Simulation summary

Crystal, Symmetry, Functional, Result
cubic Rh₂CuAl, "Fm3̄m, cubic", r2SCAN, real part of the dielectric constant at a wavelength of 633 nm -2.6; imaginary part of the relative permittivity at 633 nm 19
Y8InSb3Te4, R-3m, r2SCAN+rVV10, V/N 29.5 Å3/atom
rhombohedral La₂Ir₃Sn, "R3̄m, rhombohedral", r2SCAN, width of the hyperbolic region 0.00 eV; mean imaginary part of the interband dielectric function from 800 to 2500 nm 40
tetragonal Y₄Ru₃Ag, "P4/mmm, tetragonal", r2SCAN, Y–Ru nearest-neighbor distance 2.88 Å; Y–Ag nearest-neighbor distance 3.17 Å
rhombohedral Ti₄Ni₃Pd, "R3̄m, rhombohedral", r2SCAN, T_MFA 348 K; θCW 346 K
orthorhombic Fe₂Co₃Si, "Cmmm, orthorhombic", r2SCAN, elastic tensor component C11 393 GPa; elastic tensor component C12 90.9 GPa; elastic tensor component C13 149 GPa; elastic tensor component C22 391 GPa; elastic tensor component C23 154 GPa; elastic tensor component C33 306 GPa
monoclinic Ag₂Zn₃Al, "C2/m, monoclinic", r2SCAN, 400–700 nm absorption cross section per volume of a sphere in water in the small-particle limit 7.4 μm²/μm³; 700–1350 nm absorption cross section per volume of a sphere in water in the small-particle limit 2.1 μm²/μm³
CoRh3Ga2, P4/mmm, r2SCAN, V/N 13.3 Å3/atom